Relaxed structures from a DFT study of As on Ga's site near the interface of Al2O3 on cation-terminated In0.5Ga0.5As(001)

They can include metastable forms and reference structures, such as a clean host or a free molecule. Learned potentials proposed many of the starting structures, and made any amorphous part.

A periodic cell (Al58As49Ga27H2In28O98, charge +1, net moment 1 μB), relaxed in r2SCAN:
262
Lattice="11.849 0 0 0 11.7451 0 0.4268 0.5867 31.418" pbc="T T T"
In 6.54 5.627 0.024
In 0.471 0.111 0.064
Ga 9.107 3.133 0.108
O 7.904 10.601 0.137
Ga 2.673 3.304 0.241
In 11.447 6.599 0.276
In 6.152 0.055 0.467
Ga 2.922 9.162 0.864
Ga 8.994 9.273 0.857
As 4.409 4.721 1.52
As 7.676 1.799 1.669
As 10.284 4.699 1.666
As 1.708 1.652 1.828
As 1.573 7.448 1.832
As 7.562 7.455 1.753
As 10.577 10.764 1.897
As 4.45 10.609 2.013
In 0.077 3.199 3.122
In 5.951 3.252 3.083
Ga 9.05 0.348 3.232
Ga 3.135 6.061 3.19
Ga 8.913 6.054 3.246
In 6.026 8.942 3.289
In 0.112 9.092 3.32
Ga 3.035 0.327 3.396
As 1.728 4.604 4.636
As 7.674 10.509 4.632
As 4.497 1.77 4.721
As 10.348 1.812 4.724
As 7.559 4.601 4.7
As 10.335 7.539 4.68
As 4.372 7.561 4.741
As 1.724 10.517 4.798
In 6.07 0.211 6.131
In 0.135 6.089 6.115
Ga 8.997 9.035 6.13
In 11.925 0.274 6.166
Ga 3.075 3.182 6.158
Ga 8.959 3.195 6.188
In 6.016 6.104 6.175
Ga 3.064 9.046 6.231
As 1.715 1.712 7.635
As 7.635 1.681 7.648
As 4.428 4.629 7.645
As 10.372 4.642 7.624
As 1.695 7.552 7.649
As 7.633 7.585 7.628
As 4.462 10.518 7.644
As 10.352 10.494 7.616
Ga 3.075 0.232 9.087
Ga 8.999 0.198 9.088
In 6.03 3.156 9.099
In 11.946 3.154 9.105
Ga 3.071 6.087 9.091
Ga 9.019 6.114 9.072
In 6.036 9.037 9.112
In 11.931 9.019 9.096
As 7.666 4.634 10.541
As 1.694 10.495 10.544
As 10.377 1.635 10.573
As 4.441 1.688 10.576
As 1.694 4.646 10.563
As 4.456 7.519 10.566
As 10.368 7.536 10.602
As 7.645 10.487 10.586
In 6.084 0.256 12.036
Ga 9.016 3.139 11.982
Ga 3.057 3.174 11.988
In 6.102 6.095 12.043
Ga 3.049 8.99 11.952
Ga 8.985 8.993 12.04
In 11.981 6.082 12.09
In 11.954 11.908 12.077
As 4.443 10.439 13.364
As 1.697 1.726 13.466
As 7.664 1.756 13.52
As 10.408 4.521 13.51
As 4.478 4.604 13.454
As 1.721 7.598 13.546
As 10.326 10.414 13.544
As 7.69 7.522 13.596
Ga 3.088 11.92 14.747
Ga 3.159 6.097 14.886
In 5.992 9.039 14.912
Ga 9.027 11.994 14.933
In 5.987 3.149 15.013
Ga 9.041 5.919 14.997
In 11.928 3.054 15.08
In 11.829 8.889 15.077
As 1.601 10.643 16.214
As 4.52 1.403 16.322
As 1.916 4.526 16.307
As 7.349 10.806 16.352
As 7.665 4.503 16.533
As 4.489 7.555 16.467
As 10.411 1.474 16.582
As 10.534 7.116 16.58
Ga 2.843 9.044 17.514
Ga 3.13 2.838 17.639
As 8.807 9.344 17.624
In 6.502 6.479 17.772
Ga 8.908 2.793 18.006
In 0.557 0.394 18.129
In 0.74 5.978 18.056
O 1.493 7.906 18.175
In 6.013 0.487 18.364
O 7.502 8.313 18.391
O 1.629 2.161 18.595
O 7.839 1.506 18.937
O 4.38 3.344 18.936
H 9.661 3.689 19.022
O 2.682 10.019 19.122
O 8.653 10.34 19.179
O 3.383 6.036 19.511
O 4.255 0.731 19.629
O 0.722 4.718 19.742
Al 1.152 8.698 19.698
O 5.639 10.274 19.669
Al 4.618 4.87 19.762
O 6.096 5.912 19.766
Al 7.144 9.4 19.84
O 11.364 9.385 19.792
Al 1.162 3.031 20.065
Al 3.927 10.798 20.141
O 11.709 11.812 20.051
Al 10.212 10.765 20.193
Al 4.372 2.286 20.605
O 11.966 7.186 20.558
Al 8.025 1.521 20.762
O 11.485 2.585 20.813
O 6.281 2.218 20.897
Al 3.154 6.839 21.008
O 2.359 8.36 20.97
O 9.595 0.571 21.129
O 2.618 3.003 21.075
Al 0.494 5.637 21.225
O 7.19 8.263 21.202
O 4.798 4.074 21.358
Al 6.222 6.741 21.371
Al 10.963 8.454 21.385
O 9.538 9.658 21.442
O 8.574 3.153 21.492
Al 11.448 0.952 21.698
O 3.2 10.673 21.827
Al 10.311 3.371 21.929
Al 6.722 3.72 21.913
O 7.355 11.934 21.904
O 2.154 5.699 21.984
O 4.591 6.956 22.003
O 4.313 1.26 22.196
O 10.971 5.013 22.178
O 1.279 0.993 22.415
Al 3.082 4.13 22.444
O 6.961 5.472 22.355
O 9.888 7.467 22.463
Al 8.475 8.618 22.529
O 0.353 9.171 22.491
Al 2.184 9.294 22.475
Al 5.999 1.107 22.616
Al 8.991 11.522 22.823
Al 2.892 12.15 22.848
O 10.87 11.504 23.061
O 11.024 2.367 23.224
O 6.534 2.719 23.355
Al 10.294 6.095 23.485
O 1.622 3.799 23.611
O 2.897 8.135 23.646
O 4.184 4.779 23.698
O 8.55 10.008 23.707
Al 1.09 2.112 23.825
Al 3.825 6.593 23.831
O 7.614 7.72 23.838
Al 11.839 10.296 23.842
O 8.838 1.213 23.939
Al 7.288 6.018 24.051
O 1.819 10.376 24.089
O 8.977 5.212 24.227
O 6.186 0.478 24.374
O 2.818 1.332 24.383
O 11.776 6.41 24.424
Al 7.334 1.808 24.614
Al 1.199 5.153 24.739
O 5.311 6.833 24.744
Al 10.326 1.698 24.887
Al 2.424 9.017 25.113
Al 8.185 8.962 25.126
O 12.105 1.476 25.231
Al 5.066 4.658 25.245
O 6.827 4.798 25.24
O 11.039 9.581 25.233
O 2.654 5.973 25.257
O 6.37 9.559 25.406
O 9.49 7.584 25.553
Al 8.564 4.161 25.704
Al 11.425 7.804 25.716
O 10.261 3.378 25.768
Al 3.718 1.478 25.906
Al 5.416 8.175 25.917
Al 6.092 11.241 25.856
O 4.663 3.034 25.967
O 7.85 2.543 26.076
O 1.265 8.339 26.221
O 3.749 8.776 26.228
O 9.761 0.512 26.255
O 1.055 4.326 26.308
O 4.586 11.808 26.543
O 8.611 9.714 26.715
Al 10.3 10.526 26.709
Al 0.756 1.064 26.843
O 4.56 5.367 26.904
Al 2.647 5.118 27.029
O 11.164 6.578 27.045
O 2.411 1.501 27.134
Al 11.436 3.68 27.089
Al 9.399 6.662 27.058
O 6.603 7.478 27.086
O 12.109 11.19 27.062
O 6.962 12.067 27.201
O 8.752 5.048 27.255
Al 8.479 1.282 27.364
Al 2.622 8.109 27.607
Al 4.886 3.669 27.742
O 11.562 2.082 27.865
O 1.941 6.465 27.985
Al 5.628 6.335 28.132
Al 7.651 8.84 28.052
O 3.131 3.819 28.211
O 10.842 9.455 28.21
Al 12.13 6.214 28.447
O 4.193 7.565 28.404
O 6.075 9.713 28.449
Al 5.438 12.108 28.367
O 4.935 2.095 28.468
O 8.839 2.664 28.54
O 6.299 4.615 28.473
O 8.887 7.467 28.473
Al 12.228 10.426 28.621
Al 8.044 4.219 28.724
O 11.768 4.503 28.687
O 1.978 9.537 28.691
Al 3.102 1.961 28.77
O 9.256 12.042 28.803
Al 10.563 1.427 29.223
O 3.734 11.908 29.158
Al 5.211 8.567 29.439
Al 10.015 8.477 29.467
O 8.458 9.501 29.534
O 11.454 7.188 29.681
O 11.759 11.782 29.718
O 6.206 7.115 29.751
Al 3.04 10.479 29.772
Al 8.102 11.162 29.795
O 6.546 12.032 29.837
O 1.733 2.137 29.92
Al 0.649 3.541 30.025
O 8.344 4.744 30.44
O 10.903 2.682 30.571
O 4.191 9.379 30.589
H 4.136 3.249 30.682
O 1.502 4.652 31.075
O 10.478 8.809 31.188
O 2.148 10.774 31.257

A periodic cell (Al58As49Ga27H2In28O98, charge +2), relaxed in r2SCAN:
262
Lattice="11.849 0 0 0 11.7451 0 0.4268 0.5867 31.418" pbc="T T T"
In 6.551 5.611 0.03
In 0.494 0.085 0.1
Ga 9.092 3.096 0.078
O 7.918 10.613 0.123
Ga 2.678 3.286 0.235
In 11.448 6.599 0.303
In 6.157 0.059 0.439
Ga 8.998 9.278 0.847
Ga 2.944 9.166 0.892
As 4.402 4.726 1.517
As 7.666 1.801 1.668
As 10.27 4.684 1.651
As 7.562 7.467 1.75
As 1.714 1.665 1.846
As 1.575 7.463 1.851
As 10.571 10.769 1.909
As 4.467 10.633 2.021
In 0.075 3.222 3.123
In 5.949 3.268 3.085
Ga 9.05 0.371 3.238
Ga 3.135 6.074 3.196
Ga 8.914 6.065 3.237
In 6.039 8.962 3.297
In 0.116 9.109 3.338
Ga 3.049 0.347 3.409
As 1.72 4.635 4.649
As 7.671 10.546 4.647
As 4.494 1.806 4.739
As 10.343 1.847 4.725
As 7.551 4.634 4.699
As 4.367 7.593 4.74
As 10.322 7.569 4.686
As 1.72 10.553 4.806
In 6.073 0.255 6.149
In 0.131 6.13 6.125
Ga 8.995 9.075 6.144
In 11.925 0.321 6.169
Ga 3.072 3.223 6.175
Ga 8.96 3.244 6.187
In 6.016 6.147 6.175
Ga 3.063 9.084 6.234
As 1.699 1.768 7.649
As 10.355 4.704 7.634
As 7.614 7.639 7.638
As 10.345 10.562 7.627
As 7.632 1.752 7.653
As 4.419 4.691 7.655
As 1.683 7.61 7.655
As 4.447 10.569 7.651
Ga 3.066 0.291 9.097
Ga 8.993 0.275 9.097
In 6.042 3.237 9.109
In 11.938 3.225 9.115
Ga 3.062 6.153 9.099
Ga 9.007 6.185 9.086
In 6.023 9.098 9.124
In 11.93 9.091 9.101
As 10.358 1.74 10.595
As 4.438 1.768 10.561
As 1.676 4.73 10.569
As 7.646 4.732 10.575
As 4.426 7.597 10.584
As 10.345 7.633 10.599
As 1.682 10.571 10.567
As 7.624 10.579 10.575
In 6.073 0.343 12.034
Ga 9.005 3.249 12.022
Ga 3.068 3.261 11.969
Ga 3.032 9.065 11.989
Ga 8.966 9.108 12.029
In 11.938 0.256 12.085
In 6.076 6.195 12.081
In 11.961 6.19 12.079
As 1.725 1.811 13.436
As 4.431 10.541 13.377
As 7.64 1.842 13.526
As 4.437 4.696 13.475
As 10.379 4.697 13.537
As 10.286 10.53 13.548
As 1.668 7.693 13.573
As 7.639 7.702 13.591
Ga 3.087 12.012 14.769
Ga 3.112 6.195 14.91
Ga 9.01 0.364 14.967
In 5.958 3.22 15.013
In 11.988 3.204 14.985
Ga 8.986 6.144 14.987
In 5.985 9.213 14.991
In 11.797 9.04 15.092
As 1.586 10.748 16.247
As 4.54 1.46 16.349
As 1.871 4.642 16.353
As 7.619 4.691 16.437
As 10.483 1.656 16.464
As 4.443 7.663 16.452
As 7.335 10.982 16.476
As 10.38 7.421 16.67
Ga 2.763 9.078 17.522
Ga 3.109 2.903 17.622
Ga 9.096 3.172 17.77
In 6.442 6.588 17.761
As 8.603 9.358 17.792
In 0.503 6.052 18.045
In 0.488 0.539 18.107
O 1.466 7.897 18.212
O 7.426 8.292 18.406
In 6.007 0.66 18.569
O 1.616 2.256 18.622
O 8.078 1.911 18.685
H 9.947 4.095 18.708
O 4.395 3.316 18.903
O 2.569 10.018 19.158
O 8.556 10.398 19.318
O 4.011 0.788 19.582
O 3.488 5.892 19.589
Al 4.81 4.806 19.745
Al 1.14 8.733 19.721
O 0.731 4.803 19.771
O 6.17 5.988 19.76
O 5.541 10.409 19.809
O 11.342 9.44 19.852
O 11.592 11.906 20.017
Al 1.2 3.132 20.083
Al 3.81 10.853 20.134
Al 10.173 10.791 20.202
Al 8.264 1.755 20.418
O 11.895 7.23 20.547
O 6.512 1.424 20.617
Al 4.344 2.261 20.588
Al 7.071 10 20.576
O 11.513 2.646 20.823
Al 3.167 6.795 20.986
O 2.351 8.314 20.986
O 9.447 0.601 21.127
O 2.713 3.137 21.123
O 5.351 3.771 21.094
Al 0.446 5.714 21.243
O 8.623 3.296 21.331
Al 6.251 6.823 21.349
O 7.17 8.364 21.335
Al 10.938 8.487 21.422
O 9.534 9.73 21.545
Al 11.447 0.986 21.693
O 3.124 10.681 21.833
Al 10.352 3.427 21.938
Al 6.915 3.813 21.941
O 2.094 5.743 22.037
O 4.598 6.928 21.999
O 7.254 11.128 21.964
O 4.408 1.199 22.126
O 10.967 5.055 22.229
Al 6.127 0.788 22.378
O 1.302 1.061 22.356
O 6.99 5.545 22.365
O 9.867 7.468 22.483
O 0.354 9.115 22.535
Al 2.178 9.266 22.498
Al 2.826 4.156 22.583
Al 8.463 8.581 22.641
Al 2.926 0.458 22.787
Al 9.043 11.309 22.786
O 6.718 2.473 23.038
O 10.933 11.463 22.975
O 10.965 2.329 23.202
O 4.178 4.719 23.549
Al 10.253 6.123 23.552
O 1.463 3.785 23.669
O 2.917 8.12 23.666
Al 1.05 2.057 23.84
Al 3.821 6.569 23.754
O 8.846 1.02 23.857
O 7.597 7.683 23.94
O 8.703 9.898 23.852
Al 11.844 10.264 23.867
Al 7.235 5.998 24.09
O 1.804 10.336 24.134
O 8.942 5.175 24.233
O 2.798 1.37 24.326
O 6.186 12.122 24.262
Al 7.347 1.682 24.459
O 11.751 6.418 24.473
O 5.286 6.729 24.736
Al 1.124 5.154 24.809
Al 10.265 1.62 24.877
Al 2.427 8.985 25.142
O 12.055 1.374 25.204
Al 4.979 4.678 25.212
O 6.757 4.676 25.154
O 2.675 5.857 25.211
Al 8.193 8.9 25.215
O 11.062 9.559 25.277
O 6.365 9.51 25.415
O 9.507 7.535 25.584
Al 8.524 4.087 25.681
O 10.243 3.321 25.765
Al 11.422 7.793 25.778
Al 6.068 11.207 25.788
Al 3.693 1.468 25.868
O 7.853 2.438 25.914
O 4.584 3.047 25.924
Al 5.416 8.116 25.905
O 3.756 8.697 26.248
O 9.736 12.2 26.247
O 1.018 4.293 26.347
O 1.279 8.284 26.254
O 4.561 11.787 26.456
Al 10.287 10.486 26.737
Al 0.729 1.014 26.828
O 8.607 9.656 26.783
O 4.524 5.35 26.91
Al 2.63 5.059 27.047
O 2.382 1.468 27.094
Al 11.392 3.63 27.112
O 11.157 6.53 27.083
Al 9.391 6.605 27.084
O 6.583 7.423 27.084
O 12.093 11.15 27.101
O 8.684 5.012 27.217
O 6.934 12.012 27.158
Al 8.442 1.244 27.329
Al 2.626 8.053 27.638
Al 4.859 3.642 27.718
O 11.535 2.021 27.863
O 1.932 6.408 27.995
Al 7.637 8.784 28.1
O 3.111 3.765 28.213
Al 5.592 6.311 28.155
O 10.849 9.388 28.218
Al 5.441 12.068 28.334
O 4.919 2.049 28.403
O 8.657 2.638 28.453
O 6.237 4.599 28.486
Al 12.123 6.157 28.483
O 8.876 7.41 28.503
O 4.175 7.521 28.463
O 6.071 9.668 28.47
Al 0.391 10.349 28.637
Al 3.088 1.907 28.738
Al 7.973 4.2 28.71
O 11.732 4.449 28.708
O 1.989 9.483 28.717
O 9.264 12.024 28.793
O 3.732 11.86 29.11
Al 10.641 1.288 29.249
Al 10.015 8.431 29.486
Al 5.208 8.537 29.472
O 8.464 9.468 29.56
O 11.454 7.146 29.708
O 6.226 7.099 29.753
Al 3.051 10.449 29.783
Al 8.104 11.138 29.785
O 11.785 11.689 29.756
O 6.545 12.005 29.811
O 1.719 2.075 29.901
Al 0.638 3.483 30.028
O 8.329 4.716 30.421
O 10.884 2.61 30.549
O 4.204 9.365 30.619
H 4.142 3.217 30.683
O 1.499 4.601 31.06
O 10.493 8.803 31.196
O 2.18 10.774 31.272

A periodic cell (Al58As49Ga27H2In28O98, charge +2), relaxed in r2SCAN:
262
Lattice="11.849 0 0 0 11.7451 0 0.4268 0.5867 31.418" pbc="T T T"
In 6.529 5.645 0.018
In 0.477 0.111 0.071
Ga 9.096 3.145 0.106
O 7.905 10.612 0.145
Ga 2.671 3.325 0.248
In 11.44 6.606 0.279
In 6.147 0.061 0.472
Ga 2.916 9.162 0.856
Ga 8.992 9.282 0.864
As 4.397 4.747 1.515
As 7.661 1.816 1.665
As 10.267 4.714 1.667
As 7.546 7.474 1.748
As 1.698 1.671 1.828
As 1.558 7.463 1.835
As 10.568 10.785 1.895
As 4.431 10.623 2.006
In 0.06 3.216 3.118
In 5.935 3.272 3.074
Ga 9.036 0.371 3.225
Ga 3.119 6.081 3.189
Ga 8.893 6.076 3.242
In 6.009 8.96 3.284
In 0.098 9.113 3.318
Ga 3.021 0.346 3.393
As 1.708 4.627 4.631
As 7.653 10.536 4.622
As 4.477 1.798 4.717
As 10.326 1.838 4.72
As 7.534 4.628 4.693
As 4.349 7.587 4.737
As 10.308 7.573 4.676
As 1.702 10.544 4.794
In 6.053 0.241 6.118
In 0.112 6.12 6.095
Ga 8.97 9.072 6.128
In 11.903 0.302 6.157
Ga 3.053 3.209 6.153
Ga 8.935 3.228 6.176
In 5.99 6.129 6.166
Ga 3.038 9.074 6.222
As 1.684 1.746 7.63
As 7.606 1.722 7.638
As 4.397 4.664 7.645
As 10.347 4.682 7.605
As 1.659 7.586 7.638
As 7.598 7.62 7.62
As 10.321 10.541 7.62
As 4.431 10.556 7.627
Ga 8.993 6.153 9.047
Ga 3.047 0.264 9.071
Ga 8.976 0.263 9.086
In 6 3.188 9.092
In 11.916 3.199 9.087
Ga 3.027 6.122 9.077
In 5.989 9.07 9.092
In 11.894 9.052 9.082
As 7.646 4.674 10.521
As 1.657 10.531 10.531
As 7.603 10.535 10.547
As 4.396 1.726 10.569
As 10.343 1.724 10.588
As 1.657 4.683 10.565
As 4.39 7.568 10.555
As 10.334 7.566 10.594
In 11.948 0.242 12.041
In 6.053 0.296 12.001
Ga 3.016 3.207 11.986
Ga 8.992 3.238 12.018
In 6.055 6.129 11.976
Ga 2.975 9.018 11.957
Ga 8.944 9.054 11.984
In 11.936 6.107 12.088
As 4.386 10.492 13.332
As 4.465 4.644 13.422
As 1.643 1.798 13.502
As 7.623 1.801 13.49
As 7.608 7.593 13.52
As 10.271 10.507 13.462
As 10.355 4.649 13.612
As 1.631 7.633 13.585
Ga 3.057 11.967 14.732
Ga 3.128 6.111 14.842
Ga 9.044 0.354 14.894
In 5.909 9.058 14.852
In 6.001 3.223 14.988
Ga 8.94 6.128 15.023
In 11.685 8.986 15.028
In 11.75 2.997 15.138
As 1.951 4.398 16.202
As 1.576 10.619 16.158
As 4.597 1.376 16.277
As 7.333 10.82 16.275
As 7.712 4.521 16.522
As 4.448 7.554 16.454
As 10.451 1.299 16.658
As 10.288 7.509 16.785
Ga 2.838 9.084 17.506
As 8.659 9.216 17.453
Ga 3.194 2.747 17.625
In 6.441 6.408 17.725
Ga 8.979 2.705 17.98
In 1.69 5.779 18.248
O 1.527 7.856 18.192
In 6.06 0.477 18.345
O 7.409 8.267 18.334
In 1.113 11.796 18.425
O 1.731 2.064 18.648
O 7.855 1.458 18.938
O 4.375 3.373 18.937
H 9.631 3.647 19.023
O 8.769 10.164 19.024
O 2.828 10.26 18.988
O 3.388 6.032 19.543
O 4.339 0.768 19.633
Al 0.945 8.396 19.732
O 5.743 10.302 19.685
O 0.826 4.655 19.796
Al 4.661 4.847 19.805
O 6.081 5.919 19.759
O 11.316 9.293 19.783
Al 7.211 9.356 19.811
Al 1.207 2.947 20.099
Al 10.237 10.729 20.142
O 11.796 11.708 20.116
Al 4.045 10.839 20.156
Al 4.418 2.286 20.642
O 11.917 7.112 20.656
Al 8.044 1.507 20.753
O 11.51 2.538 20.816
O 6.313 2.244 20.905
O 2.338 8.381 20.853
O 9.618 0.533 21.062
O 2.658 2.96 21.117
Al 3.157 6.873 21.07
O 7.212 8.234 21.177
Al 0.494 5.555 21.272
O 4.801 4.072 21.387
Al 6.248 6.725 21.369
Al 10.904 8.441 21.434
O 9.489 9.656 21.405
O 8.604 3.124 21.508
Al 11.474 0.903 21.704
O 3.235 10.657 21.793
Al 10.333 3.325 21.939
Al 6.787 3.703 21.945
O 7.381 11.938 21.903
O 2.173 5.695 21.989
O 4.618 6.958 21.981
O 4.351 1.214 22.206
O 10.955 4.975 22.201
O 1.304 0.967 22.421
O 6.973 5.462 22.362
Al 2.17 9.303 22.408
Al 3.095 4.112 22.47
O 9.854 7.46 22.485
Al 8.444 8.616 22.537
O 0.343 9.16 22.471
Al 6.029 1.088 22.647
Al 9.005 11.507 22.81
Al 2.913 12.117 22.865
O 10.873 11.474 23.034
O 11.05 2.332 23.227
O 6.557 2.704 23.377
Al 10.269 6.081 23.503
O 1.62 3.795 23.608
O 2.878 8.113 23.566
O 4.189 4.771 23.721
O 8.557 10.002 23.7
Al 1.104 2.094 23.83
O 7.598 7.725 23.84
Al 11.849 10.29 23.836
O 8.866 1.199 23.929
Al 3.817 6.579 23.875
O 1.84 10.372 24.033
Al 7.245 6.032 24.078
O 8.95 5.215 24.24
O 6.218 0.459 24.386
O 2.834 1.324 24.386
O 11.767 6.401 24.413
Al 7.368 1.783 24.629
Al 1.189 5.15 24.745
O 5.329 6.852 24.72
Al 10.336 1.698 24.905
Al 2.428 8.995 25.056
Al 8.189 8.964 25.13
O 12.116 1.459 25.235
O 2.639 5.993 25.244
O 11.043 9.585 25.223
Al 5.072 4.592 25.257
O 6.816 4.786 25.252
O 6.383 9.562 25.404
O 9.493 7.585 25.544
Al 8.565 4.162 25.711
Al 11.422 7.805 25.709
O 10.275 3.387 25.76
Al 3.718 1.454 25.924
Al 5.427 8.181 25.913
Al 6.105 11.234 25.878
O 4.67 2.997 25.982
O 7.871 2.54 26.076
O 1.269 8.342 26.178
O 3.748 8.768 26.171
O 9.762 0.516 26.262
O 1.065 4.322 26.309
O 4.59 11.79 26.55
O 8.617 9.719 26.711
Al 10.304 10.53 26.713
Al 0.756 1.062 26.856
O 4.552 5.351 26.882
Al 2.646 5.117 27.04
O 11.168 6.585 27.04
O 2.411 1.495 27.145
Al 11.439 3.686 27.096
Al 9.4 6.668 27.058
O 6.618 7.471 27.067
O 12.108 11.187 27.06
O 6.967 12.076 27.212
O 8.755 5.054 27.255
Al 8.485 1.289 27.383
Al 2.622 8.118 27.573
Al 4.883 3.662 27.758
O 11.557 2.085 27.864
O 1.939 6.478 27.969
Al 5.633 6.335 28.111
Al 7.654 8.845 28.051
O 3.131 3.82 28.216
O 10.842 9.456 28.208
Al 12.13 6.225 28.45
O 4.201 7.574 28.353
O 6.068 9.711 28.423
Al 5.439 12.103 28.381
O 4.933 2.09 28.484
O 8.824 2.675 28.544
O 6.293 4.619 28.462
O 8.887 7.475 28.47
Al 12.23 10.424 28.621
Al 8.039 4.229 28.728
O 11.775 4.512 28.686
O 1.982 9.535 28.665
Al 3.1 1.957 28.786
O 9.263 12.054 28.815
Al 10.58 1.423 29.238
O 3.731 11.904 29.162
Al 5.204 8.566 29.418
Al 10.013 8.484 29.471
O 8.453 9.511 29.531
O 6.196 7.116 29.73
O 11.452 7.198 29.681
O 11.771 11.783 29.716
Al 3.035 10.472 29.764
Al 8.109 11.171 29.807
O 6.544 12.021 29.843
O 1.726 2.143 29.922
Al 0.647 3.552 30.035
O 8.335 4.761 30.439
O 10.9 2.693 30.571
O 4.182 9.366 30.575
H 4.128 3.258 30.687
O 1.501 4.67 31.074
O 10.473 8.818 31.19
O 2.137 10.765 31.243
